Simulation summary

Task: estimate the PET-MAD, by classical dynamics result for TiVC₂ in R-3m (temperature: 3200).
Answer: linear thermal expansivity α averaged over 300–3200 K in MD with a foundation potential 9.5 10⁻⁶/K